First-principles data

We ran rev-vdW-DF2 on Ru(C2H5)Cp(CO)2 adsorbed on Ru(0001) precovered with 5.0 C2H5 per nm² (lateral cell area: 1.59 nm²) (remark: the layer rearranges into a higher form than its reference, and a lower one may exist; the search may have missed a lower arrangement of the layer) and found that its minimum Ru(ads)-Ru(surf) bond distance is 2.88 Å, its shortest adsorbate-to-substrate C–Ru bond distance is 2.12 Å, its shortest adsorbate-to-substrate O–Ru bond distance is 2.12 Å, its length of the longest Ru-C bond within the adsorbed species is 2.34 Å, its longest C–C bond in the adsorbed species is 1.52 Å and its length of the longest C-O bond within the adsorbed species is 1.28 Å.